Q: What does r2SCAN+rVV10 give for Mo3Te2Se7Br10 (P-1)?
A: The energy above the hull (EAH) is 1 meV/atom, the cohesion energy is 3.10 eV/atom, the crystal density is 4.61 g/cm³ and the formation energy with SOC is -0.515 eV/atom.